Calculated properties

r2SCAN+D3(BJ) gives In3Ga5Se5S3 in P3m1 an electron effective mass m* of 0.17 m0.
r²SCAN gives CaBeSbH in P3m1 an electron effective mass m* of 0.47 m0.